DFT results

VIn3O6 [R-3, no. 148] / r²SCAN+U / volume: 12 Å³/atom
Al5Sb3Te3 [Pmm2, no. 25] / r²SCAN / E_f: -0.4 eV/atom
Ba2OBr2 [Ibam, no. 72] / r²SCAN / volume: 32 Å³/atom
HfPS [Immm, no. 71] / HSE06 / volume: 18 Å³/atom
Cd2MnTe3 [P3m1] / r²SCAN+rVV10 / bulk modulus B0: 42 GPa
Tb3Rh7Si4 [C2/m] / r²SCAN / E_f: -1.1 eV/atom
rocksalt PaN / r²SCAN / net magnetization: 0.0 μ_B/atom
beta-TeO3 / r²SCAN+rVV10 / shear modulus G: 117 GPa / elastic modulus (E): 265 GPa
Ba3As14 [P21/c, no. 14] / r²SCAN / calculated bandgap: 1.5 eV
Lu6WO12 [R-3] / HSE06 / calculated bandgap: 4.3 eV
Fe2Si [P-3m1, no. 164] / r²SCAN / volume: 11 Å³/atom
Hf3AlN [Cmcm] / r²SCAN / mass density: 11.52 g/cm^3 / decomposition energy ΔEd (compound minus competing phases): -35 meV per atom / cohesive energy of the solid: 6.55 eV/atom / density of states at the Fermi energy: 0.46 per eV per atom; vs measured: Hf3AlN (phase not stated): density 11.2 g/cm³ (ceramic)